Computed values

detachment of the CCHCHCHCH ring from Ir(cyclo[CCHCHCHCH])(C₂H₄)₂* on Ir(211), with the ring and Ir(C₂H₄)₂ both remaining adsorbed
functional: RPBE//rev-vdW-DF2
remark: this method puts whole depositions too far uphill
reaction energy for separately adsorbed reactants and products: 0.18 eV

bond scission in adsorbed C₂H₆ to give 2 CH₃* on Mo(321)
functional: RPBE//rev-vdW-DF2
remark: not checked against measurements
reaction energy for separately adsorbed reactants and products: -0.91 eV

MgAl₂O₄ in the amorphous state, reaction Mg-O + H2O → Mg-OH + H-O of one molecule with one Mg-O bond, at one 1.97 Å bond picked for a low transition state, with the attacked Mg bonded to 5 O, and the leaving O to 1 Al and 2 Mg at angles of 94° and 137° to the bond
functional: PBE0-D3(BJ) on r2SCAN+rVV10 geometries
remark: the same calculation in r2SCAN+rVV10 missed its lab check on reaction energies; a learned potential made the glass; other bonds change too; the search is unsure in glasses with a metal; the molecule falls apart with no barrier; the attacked bond doesn't fully break
energy of the product minus that of the free molecule plus the empty glass: -0.62 eV

reaction Al(C2H5)2(acac)* → Al(C2H5)2* + acac* on Al-terminated RuAl(100), acac: acetylacetonate
functional: optB88-vdW//rev-vdW-DF2
remark: this method puts whole depositions too far uphill
reaction energy for separately adsorbed reactants and products: 1.66 eV

bare cubic TaN(100), distorted, reaction Mo(CO)6 → Mo(CO)5* + CO*, 1.54 nm² cell
functional: RPBE//r2SCAN+rVV10
remark: not checked against measurements; a structure isn't fully relaxed; its electronic state is in doubt; the ideal slab's distortion is peculiar to this cell
ΔE_rxn (separated reactants → adsorbed products): -0.22 eV

H-covered InN(0001)-(2×2) surface with N adatoms, reaction H* + H* → H2(g) (recombinative desorption) at an adatom and the nearest rest atom (N-H and In-H), 1.30 nm² cell
functional: HSE06-D3(BJ)//r2SCAN+rVV10
remark: not checked against measurements; a structure isn't fully relaxed
energy of reaction to the separated products: 2.88 eV
energy needed to release the adsorbed product into the gas phase: 0.17 eV

RuCl₂(CO)₃* + SiCl₃* → RuCl(CO)₃* + SiCl₄* on Ru/Si-terminated RuSi(110) (CsCl-type)
functional: r2SCAN+rVV10//rev-vdW-DF2
remark: this method puts whole depositions too far uphill
reaction energy for separately adsorbed reactants and products: 0.84 eV

amorphous Si3N4 with 4.3 NH2 and 4.3 NH per nm², reaction Ru(dmbd)(CO)3 → Ru(dmbd)(CO)2* + CO (Ru(dmbd)(CO)3 = tricarbonyl(2,3-dimethylbutadiene)ruthenium) at a full inhibitor layer of acetic acid (bound by AcOH + NH2* → C2H3O2* + NH3; 4.3 per nm²), 1.16 nm² cell
functional: rev-vdW-DF2//r2SCAN+rVV10
remark: not checked against measurements; its edge-sharing tetrahedra may be unusually reactive; one patch of a glass that a learned potential made; the slab has a lower form
reaction energy between isolated reactants and isolated products: 2.12 eV